First-principles data

## In-Ga-Zn oxide (amorphous, 1:4:1 metal atomic ratio), H atom (of a hydroxyl; nearest O at 0.973 and 2.01 Å; its O has Ga at 1.87 Å (which has 4 O), In at 2.24 Å (6 O), Zn at 2.49 Å (4 O)) at interstitial H (charge +1; as a hydroxyl; nearest metals Ga at 2.3 Å, Ga at 2.6 Å, In at 2.7 Å, Zn at 3.0 Å and Ga at 3.2 Å)
r2SCAN results
remark: such values missed their lab check, which had only other elements; a learned potential made the glass
C_Q(²H): 0.270 MHz
EFG asymmetry parameter η: 0.07

## bilayer of α-In2Se3-type In2S3 (fourfold side up) on α-In2Se3-type In2S3 (fourfold side down) midway between AbBcA BaCcB and AbBcA CbAaC stacking, strain: +2% biaxial, stacking order: bottom → top, anions: uppercase
optB86b-vdW results
remark: not checked against measurements
relative energy ΔE (reference: AbBcA BaCcB stacking): 26.21 meV per unit cell
vertical distance between the nearest atomic planes of adjacent layers: 2.998 Å

## initially bare amorphous HfO2, then modified (added HCl: 0.8 per nm²), recoil ejection of HfCl from the surface, kick along the outward normal to the group HfCl as a whole, which has 5 Hf-O bonds to the surface and whose Hf lies 2.21 Å below the highest atom, 1.19 nm² cell at 0 K
RPBE on r2SCAN geometries results
remark: not checked against measurements; a learned potential made the glass
energy required to fully detach neutral HfCl without re-optimisation of either fragment: 17.30 eV

## (101) surface of α-cristobalite SiO2 with a single-silanol density of 4.9 nm⁻², Sb atom (in C2H6OSSb; bonded to O and S, and to O of the surface) of the adsorbed product of the step O-Sb(OEt)2* + H2S → O-Sb(OEt)(SH)* + EtOH (earlier: Sb(OEt)3 binds at O-H and loses OEt as EtOH), surface coverage 0.61 nm⁻²
r2SCAN ΔSCF on r2SCAN+rVV10 geometries results
remark: its lab check passed, but had no case like this; its calibration, in a metal, may not carry over; the product may have lower forms; less sure, as electrons probably drifted into a level that the hole pulls down
BE(Sb 3d5/2) relative to E_vac of the surface prior to adsorption (single-line experimental calibration): 536.21 eV